Simulation summary

rev-vdW-DF2 gives HCHO* → HCO* + H* on Ru(0001) already carrying 2.9 × 10¹⁴ PF<sub>3</sub>/cm² (1.02 nm² cell) (remark: not checked against measurements) a ΔE<sub>rxn</sub> (species adsorbed separately) of -0.36 eV.
binary-encounter-Bethe (BEB) theory on G0W0 levels//ωB97X-D3(BJ) gives gaseous MoCl(CO)2 (name: dicarbonylchloromolybdenum) (remark: not checked against measurements; a ground state's spin is unsure) a σ<sub>ion</sub> (total, electron impact, 10 eV) of 0.331 Å², a σ<sub>ion</sub> (total, electron impact, 12 eV) of 1.11 Å², a σ<sub>ion</sub> (total, electron impact, 15 eV) of 2.87 Å², a σ<sub>ion</sub> (total, electron impact, 20 eV) of 5.97 Å², a σ<sub>ion</sub> (total, electron impact, 30 eV) of 10.5 Å² and a σ<sub>ion</sub> (total, electron impact, 50 eV) of 14.1 Å².
RPBE predicts that a single Co adatom at a close-packed step of Au(100) (remark: the same calculation in r2SCAN+rVV10 missed its lab check on metal adatoms) has an adatom adsorption energy at the lower step edge, referenced to the isolated atom (negative if bound) of -2.998 eV.
DFT-LDA predicts that layered hexagonal phase of ZnO with zirconium on 4.17% of the cation sites and a compensating cation-vacancy concentration of 4.17% of those sites, constrained to stay flat (stress-free, one quasi-random Zn44Zr2O48 cell) (remark: not checked against measurements) has a relative energy (wurtzite phase = 0) of 86.4 meV per formula unit.
HSE06-D3(BJ)//r²SCAN+rVV10 gives the ligand transfer F* + Ga(CH3)3 → CH3* + GaF(CH3)2, which hands CH3 to a top La atom (originally bonded to 9 F) on LaF<sub>3</sub> (0001) (1.33 nm² cell) (remark: r2SCAN+rVV10 missed its lab check on barriers; a higher saddle may lie on the way; a lower path may exist; the ligand ends on another atom) a largest cumulative energy rise from any state to a later one on the reaction and desorption pathway of 2.70 eV.
HSE06 (partly with r²SCAN force constants) + T-matrix predicts that a Mn interstitial (Mn<sub>i</sub>) in 4H-SiC (P6<sub>3</sub>mc, No. 186) (4H polytype, charge +1) (remark: not checked against measurements; the defect's scattering is probably a little low; a charged defect's resonance can depend on the cell's size) has a lowest frequency of resonant phonon scattering, identified from phase shifts, sharp or broad of 9.9 THz.
rev-vdW-DF2 gives an ordered monolayer of the alcohol C10H5F17O (R-OH → RO* + ½ H2, R = 1H,1H,2H,2H-perfluorodecyl) on unmodified tantalum (110) (3.72 molecules per nm², 2 per cell) (remark: this kind of calculation missed its lab check; such changes were mostly too negative) a coating-induced work function change of -0.11 eV.
RPBE//rev-vdW-DF2 predicts that Zr(CH3)2Cp adsorbed on Al-terminated D023-ZrAl3(110) (remark: the same calculation in rev-vdW-DF2 missed its lab check) has a formation energy (reference species: Zr(s), CH<sub>4</sub>(g), H<sub>2</sub>(g)) of 6.38 eV.
r²SCAN predicts that an ordered alloy formed by replacing 1 out of every 16 Mo atoms with Te in Mo (Im-3m, No. 229) (neutral Mo15Te cell of symmetry Pm-3m, in tension along [100], other stresses relaxed) (remark: not checked against measurements; earlier instabilities weren't tested) has an ideal tensile strength (first maximum of the true stress) of 23.6 GPa, an engineering tensile strain at peak stress of 13.4 % and a change in ideal tensile strength relative to the pure host of -25.1 %.
ωB97X-D3(BJ) gives the reactant complex of the gas-phase ligand exchange SiH(N(CH3)2)3 + Al(CH3)3 → SiH(CH3)(N(CH3)2)2 + Al(N(CH3)2)(CH3)2 (singlet) a ΔS(298 K, 1 bar) relative to separated reactants of -213.2 J/(mol K) and a Hirshfeld charge of the first reactant fragment of 0.32 e.
r²SCAN gives an In atom (bonded to 5 O; 2.59 Å from the defect) at interstitial H (charge +1; as a hydroxyl; nearest metals Zn at 2.3 Å, Zn at 2.3 Å, Zn at 2.6 Å, In at 2.6 Å and In at 2.8 Å) in indium zinc oxide (amorphous, 1 In per 1 Zn) (remark: not checked against measurements; a learned potential made the glass; without the cell's charged background, about 0.2 eV higher per unit of positive charge; with the core hole its sign may differ) an In 1s XPS binding energy shift (initial-state approximation) referenced to the mean of all In sites in the defect-free film of 0.03 eV and a change in the atom's initial-state In 1s binding energy on introducing the defect of -0.05 eV.
transition-state theory on r²SCAN+rVV10 predicts that the etch step Cl2(g) → Cl (on 1 O) + Cl (on 2 Ga), with the surface's O-Ga formed (Cl2 breaking its Cl-Cl bond) on bare β-Ga<sub>2</sub>O<sub>3</sub>(010) slab (1.37 nm² cell) (remark: not checked against measurements; the surface is metastable, as it has a lower form) has a log10 k (k in s⁻¹, reaction from the adsorbed state, 25 °C) of 10.9, a log10 k (k in s⁻¹, reaction from the adsorbed state, 250 °C) of 11.4 and a log10 k (k in s⁻¹, reaction from the adsorbed state, 600 °C) of 11.6.
rev-vdW-DF2 gives the band of the Si-O stretch of OH bonded to Si (the lower in wavenumber of 2 such; one mode per cell) at the reacting site before the step O-H* + O-Ru(EtCp)* → (O)2Ru* + EtCpH (earlier: Ru(EtCp)(dmpd) binds at O-H and loses dmpd as Hdmpd; dmpd = 2,4-dimethylpentadienyl) on OH-terminated amorphous SiO<sub>2</sub> (4.1 OH nm⁻²) (1.5 nm² cell) (remark: not checked against measurements; one small patch, and a learned potential made the glass) an absolute IR intensity A per cell (E-field perpendicular to the surface) of 17 km/mol.
r²SCAN-D4/SMD//B3LYP-D4 with no outer waters predicts that the displacement of H<sub>2</sub>O from [Co(C<sub>2</sub>H<sub>3</sub>N<sub>3</sub>)(H<sub>2</sub>O)<sub>5</sub>]³⁺ by C<sub>2</sub>H<sub>3</sub>N<sub>3</sub> to form [Co(C<sub>2</sub>H<sub>3</sub>N<sub>3</sub>)<sub>2</sub>(H<sub>2</sub>O)<sub>4</sub>]³⁺ in aqueous solution (ligand, in any protonation state: 1,2,4-triazole) (remark: the same calculation in ωB97M-V/SMD missed its lab check; the method's mean absolute error on like measurements is 10.1 log units) has a lg K for complex formation at 25 °C of 8.5.
r²SCAN+rVV10 gives a bilayer of GaSe-type GaInS2 (S-In-Ga-S from the bottom) on ZrS2 in AbC AbbA stacking (sites lettered from the bottom, anions in capitals, strained to a common lattice) (remark: not checked against measurements) an interlayer distance between facing atomic planes of 3.029 Å, a Δφ (electrostatic potential in vacuum, above minus below) of 433.5 mV, an interlayer C-mode frequency (rigid-layer approximation) of 17.3 cm-1, a layer-breathing mode (LBM) frequency for rigid layers of 33.2 cm-1 and a transferred electron density Δn (bottom layer → top layer) of -0.12 ×10¹² cm⁻².
transition-state theory on rev-vdW-DF2//r²SCAN+rVV10 gives the etch step (*N)3Si(OH) + H2O(g) + H2O(g) → (*N)2Si(OH)2 + *NH + H2O(g) (H2O breaking the Si-N back bond, with a second H2O as the proton's relay) on amorphous Si<sub>3</sub>N<sub>4</sub> slab bearing 4.3 NH<sub>2</sub> and 4.3 NH per square nanometer of surface (at the Si that starts bonded to O at 1.65, N at 1.73, N at 1.78 and N at 1.79 Å, whose 1.78 Å bond breaks, 1.16 nm² cell) (remark: r2SCAN+rVV10 missed its lab check on barriers; a higher saddle may lie on the way; its edge-sharing tetrahedra may be unusually reactive; one patch of a glass that a learned potential made; one site of one small amorphous model; the surface is metastable, as it has a lower form) a log10 k (k in s⁻¹, reaction from the adsorbed state, 25 °C) of -13.0, a log10 k (k in s⁻¹, reaction from the adsorbed state, 250 °C) of -2.6 and a log10 k (k in s⁻¹, reaction from the adsorbed state, 600 °C) of 3.0.
r²SCAN predicts that yttrium-doped HfO<sub>2</sub> in the polar Pca2_1 phase, Y on 6.25% of cation sites with compensating V_O on 1.56% of O sites (clamped to the polar phase's (111) plane at -1% biaxial strain, in its own lowest orientation, one quasi-random Hf30Y2O63 cell) (remark: not checked against measurements) has a smallest pseudocubic lattice constant of 5.040 Å, a second-longest pseudocubic lattice parameter of 5.070 Å and a longest pseudocubic lattice parameter of 5.234 Å.
r²SCAN+rVV10 predicts that a C atom (bonded to 3 H and O) of intact adsorbed Hf(MeCp)2Me(OMe) on monoclinic ZrO<sub>2</sub>(-111) hydroxylated to 4.5 bridged OH groups/nm² (coverage 0.75 per nm²) has a shortest C–H bond length of 1.09 Å, a maximum bond distance r<sub>max</sub>(C–H) of 1.10 Å, a bonded C–O distance of 1.42 Å and a z − z(top heavy atom of the adsorbate-free surface) of 1.7 Å.
RPBE on rescaled r²SCAN geometries predicts that cleavage along the (211) plane of TiC (Fm-3m, No. 225) (a cut that shares one atomic plane's atoms between the two sides, with C outermost on one side and Ti on the other) (remark: not checked against measurements; this cut was chosen for its relaxed work, and a flat one may break fewer bonds) has an unrelaxed work of separation (both surfaces combined) of 9.06 J/m2 and a maximum traction under rigid separation (estimated at the r2SCAN peak-traction opening) of 56.5 GPa.
r²SCAN on HSE06 geometries predicts that a Mo-for-Al substitution (Mo<sub>Al</sub>) in sapphire (Al<sub>2</sub>O<sub>3</sub>) (charge +1, spin 1, about C1 symmetry, nucleus: Al with 6 O at 1.85 to 1.97 Å, 3.28 Å from the atom with the most spin) (remark: the isotropic part lacks core polarization) has a ²⁷Al isotropic hyperfine coupling constant of 10.6 MHz and a ²⁷Al anisotropic hyperfine constant b (A∥ = a + 2b) of 1.00 MHz.
PBEsol on r²SCAN+rVV10 geometries predicts that a free-standing (0001) film of 6 cation layers cut from wurtzite (P63mc) ZnO (2×2 cell, with 1 × (Cl⁻ added on the positive face and H⁺ added on the negative face) per 36 Å² cell) (remark: not checked against measurements; unsure, as the film's gap is nearly or fully closed in r2SCAN+rVV10; sensitive to the arrangement of H) has a ΔE<sub>vac</sub> (P+ surface minus P− surface) of -1.53 eV.
PBEsol ΔSCF on r²SCAN geometries gives Al on As's site in zinc-blende AlAs (F-43m) (charge +4, atom: As with 5 Al at 2.47 to 2.64 Å, 2.6 Å from the defect) (remark: such values missed their lab check; one k-point can split like atoms by about 0.3 eV) an E<sub>B</sub>(As 3d) − E<sub>B</sub>(As 3d, perfect crystal) of 1.50 eV.
r²SCAN gives Zn diffusion by exchange with a vacancy in WC (P-6m2, No. 187) (on C's site, paired with a vacancy of C) (remark: not checked against measurements) a binding energy of the solute–vacancy pair (positive values mean binding) of 0.44 eV.
PBEsol ΔSCF on r²SCAN+rVV10 geometries gives a C atom (in CH3Al; bonded to 3 H and Al) of the adsorbed product of the step AlMe2* → AlMe* + Me* (earlier: AlMe3 monomer dissociates at its bond to Me) on W(110) (clean surface) (coverage 0.88 per nm²) (remark: its lab check passed, but had no case like this; the product may have lower forms; a charge-transfer final state, so the main line may lie higher) a BE(C 1s) relative to the Fermi edge with single-line experimental calibration of 283.49 eV.
optB88-vdW on rev-vdW-DF2 geometries predicts that an ordered monolayer of the phosphonic acid C18H39O3P (R-PO(OH)2 → RPO3H* + ½ H2, R = octadecyl) on pristine TiN(100) (3.74 molecules per nm², 1 per cell) (remark: this kind of calculation missed its lab check; such changes were mostly too negative; noisy by about 0.05 eV) has a coating-induced work function change of 0.41 eV.
GGA-PBEsol predicts that layered hexagonal (held flat) GaN with Mg on 25% of the cation sites and Mo on 8.33% of the cation sites (stress-free, one quasi-random Ga32Mg12Mo4N48 cell) (remark: not checked against measurements; an electronic state is unsure; a structure has almost no gap, so the k-mesh may be too coarse) has a relative energy (wurtzite phase = 0) of 236.5 meV per formula unit.
ωB97M-V//r²SCAN+rVV10 gives the ligand transfer F* + SiCl2(CH3)2 → Cl* + SiFCl(CH3)2, which hands Cl to a top Al atom (originally bonded to 5 F) on α-phase AlF<sub>3</sub>(11-20) (1.39 nm² cell) (remark: not checked against measurements) an energy of the deepest well located, relative to the separated reactants of -1.54 eV and a ΔE from the most strongly bound state found to the isolated products of 1.33 eV.
LAK on r²SCAN geometries predicts that As-substituted InGaZnO<sub>4</sub> (R3m, 11.1% of the Zn sublattice, 1.4×10²¹ cm⁻³) (crystal with Ga and Zn in separate layers, periodic array of neutral dopants, at the undoped r2SCAN lattice, site symmetry 1, no spin-orbit coupling) (remark: the same calculation in HSE06 missed its lab check; another form is close in energy, and other methods may prefer it) has an E<sub>F</sub> relative to the VB edge of 3.302 eV, an increase in the optical absorption threshold energy of 1.334 eV, a m*<sub>e</sub>,opt of 0.497 mₑ and an unscreened plasma frequency of 1.94 eV.
DD-PBE0 on HSE06 geometries predicts that La on Hf's site next to interstitial H in HfZrO4 (Pc) (polar orthorhombic phase, Hf and Zr in alternate (001) planes, charge +1, spin 1/2, about C1 symmetry, nucleus: Zr with 7 O at 2.02 to 2.30 Å, 4.01 Å from the atom with the most spin) (remark: a lower, rearranged state exists; the isotropic part lacks core polarization) has an axial hyperfine parameter b of ⁹¹Zr (defined by A∥ = a + 2b) of -5.64 MHz.
r²SCAN predicts that a freestanding 1.5 nm (100) film of Nb<sub>3</sub>Al (Pm-3n, No. 223) (11 atomic layers, both faces Al/Nb-terminated, 300 K, current along the less conductive in-plane <100> axis, by projection on atomic spheres) (remark: magnetic here, unlike the bulk, perhaps spuriously; functionals differ widely on its moments) has a G<sub>layer</sub>/G<sub>total</sub> (ballistic, layer 1 from the top, Al/Nb) of 10.4 %, a fraction of the ballistic conductance carried by layer 2 from the top (Nb) of 5.3 %, a G<sub>layer</sub>/G<sub>total</sub> (ballistic, layer 3 from the top, Al/Nb) of 10.4 %, a fraction of the ballistic conductance carried by layer 4 from the top (Nb) of 6.9 %, a G<sub>layer</sub>/G<sub>total</sub> (ballistic, layer 5 from the top, Al/Nb) of 13.2 % and a fraction of the ballistic conductance carried by layer 6 from the top (Nb) of 7.3 %.
detailed balance with unit sticking on r²SCAN+rVV10//rev-vdW-DF2 predicts that CH<sub>2</sub>CHCCH adsorbed on the TiSi<sub>2</sub> (131) facet terminated by silicon and titanium (C54 structure, a axis shortest, c axis longest) (remark: the same calculation in rev-vdW-DF2 missed its lab check on binding energies) has a log₁₀ of the desorption rate coefficient in s⁻¹ at 200 °C of -20.4, a log₁₀ of the desorption rate coefficient in s⁻¹ at 300 °C of -13.5 and a log₁₀ of the desorption rate coefficient in s⁻¹ at 400 °C of -8.7.
ωB97X-D3(BJ) gives the gas-phase reaction between SiH<sub>2</sub>I<sub>2</sub> and SiCl<sub>3</sub> yielding SiH<sub>2</sub>I and SiCl<sub>3</sub>I by abstraction a doublet TS entropy relative to isolated reactants (T = 298 K, p = 1 bar) of -150.2 J/(mol K) and a ΔZPVE from the separated reactants to the doublet TS of -1.8 kJ mol⁻¹.